{"formula": "Rb2InCuCl6", "sg": "Fm-3m", "xc": "DFT (r2SCAN)", "volume per atom [Å^3/atom]": 25.7}
{"formula": "GaIn2Sb3", "sg": "No. 156", "xc": "PET-OMAD-S (machine-learned potential)", "enthalpy of formation [eV atom⁻¹]": -0.07}
{"formula": "W4SeTe7", "sg": "P3m1", "xc": "GLLB-SC", "conduction-band effective mass [mₑ]": 0.50}
{"formula": "hexagonal close-packed Os", "case": "(0001)-plane biaxial strain: +1.5%", "xc": "DFT (r2SCAN)", "remark": "without LO-TO splitting", "highest phonon wavenumber at q = 0 (without LO–TO splitting) [cm⁻¹]": 222}
{"formula": "SnSSe", "case": "two-dimensional (2D) nanosheet, uniaxial strain of +1.2% parallel to the shortest primitive vector", "xc": "DFT-PBEsol", "hole effective mass m_h* harmonically averaged over directions [mₑ]": 0.355, "energy relative to the unstrained structure [meV per atom]": 1.086, "uniaxial membrane stress (negative in compression) [N/m]": 0.739}
{"formula": "ordered ScIn0.5Al0.5O3", "sg": "No. 187", "xc": "DFT-PBEsol", "volume per atom [Å^3/atom]": 11.6}
{"formula": "ZnGeAl", "sg": "No. 99", "xc": "DFT-PBEsol", "volume per atom [Å^3/atom]": 17.4}
{"formula": "Al2ScBN4", "sg": "No. 156", "xc": "DFT (r2SCAN)", "computed smallest valence-to-conduction band gap at the same k-point [eV]": 2.758}
{"formula": "ordered Ta0.6Nb0.4C", "sg": "No. 166", "case": "(0001)-plane biaxial strain: -0.5%", "xc": "DFT-PBEsol", "a-axis lattice constant [Å]": 3.128, "lattice parameter c [Å]": 38.64, "mass per unit volume [g/cm³]": 12.00, "mean nearest-neighbour distance [Å]": 2.214, "shortest Nb–X distance (X in the first shell) [Å]": 2.216, "maximum distance from Nb to its first-shell neighbors [Å]": 2.228}
{"formula": "YAgS2", "sg": "No. 166", "xc": "DFT (LDA)", "computed smallest valence-to-conduction band gap at the same k-point [eV]": 1.890}
{"formula": "FeTiLa2O6", "sg": "No. 123", "xc": "DFT-PBEsol", "remark": "doubtful: it includes the strain energy of another functional's geometry", "enthalpy of formation [eV atom⁻¹]": -2.92}
{"formula": "Li8GeO6", "sg": "No. 148", "case": "(0001)-plane biaxial strain: +1.6%", "xc": "GLLB-SC", "computed smallest valence-to-conduction band gap at the same k-point [eV]": 6.982}
{"formula": "InBNP", "sg": "No. 187", "case": "constrained to the GaBNP lattice", "xc": "DFT (LDA)", "electronic DOS in a window of about ±0.2 eV centered on the Fermi energy [states/eV per atom]": 0.351}
{"formula": "RuPt", "sg": "R-3m", "case": "+0.5% biaxial strain in the (0001) plane", "xc": "DFT (r2SCAN)", "volume per atom [Å^3/atom]": 14.5}
{"formula": "GeSc2Se2Te2", "sg": "Imm2", "case": "-1% biaxial strain in the (001) plane", "xc": "r²SCANh", "computed smallest valence-to-conduction band gap at the same k-point [eV]": 0.934}
{"formula": "AlIn2SbAs2", "sg": "No. 156", "xc": "DFT-PBEsol", "volume per atom [Å^3/atom]": 28.4}